Formula; Symmetry; System; Theory; Remark; Result
Hg1 Mg3 Se3 Te1; R3m; -; PET-OMat-S (machine-learned potential); -; "shear modulus (Hill average) 14.39 GPa; Young's modulus (Hill average) 38.64 GPa; highest zone-centre vibration of the computed cell 276.0 cm⁻¹; energy of mixing from Mg3HgTe4 and Mg3HgSe4 in the P-43m structure 10.56 meV/atom; Poisson's ratio (Hill average) 0.343; longitudinal speed of sound in a polycrystal 3.660 km/s"
C8 Nb2 Si3 W3; P3m1; Ga_{Si} (site 1 of 3), 16.7% Ga substitution; DFT-LDA; -; density of states within about 0.4 eV of the Fermi level 0.448 states/eV per atom
Fe2Co2SiGe; Pmn21; -; r2SCAN meta-GGA; -; mean distance from Ge to its 10 nearest neighbours 2.501 Å
Ba2Se3S; P1; Bi substituting for Se (site 2 of 3), 1 in 18; DFT-LDA; doubtful: it includes the strain energy of another functional's geometry; substitution energy 1.23 eV